Simulation summary

Task: estimate the PBEsol+DMFT at 600 K with a fixed double counting, paramagnetic result for CrFeNi2 (P42/mmc) (double counting: fixed, kelvin: 600).
Answer: gap in the paramagnetic DMFT spectral function 0.0 eV, DFT+DMFT mass enhancement factor 2.9, γ_DMFT per f.u. 43.8 mJ/(mol K²), DMFT local moment m_loc on long timescales 1.7 μB and instantaneous local moment from dynamical mean-field theory 2.66 μB

Q: What does DFT (r2SCAN) give for PdGeF8 (C2)?
A: The theoretical density is 4.69 g cm⁻³, the energy relative to the most stable decomposition products is 26 meV/atom and the E_coh per atom is 3.42 eV per atom.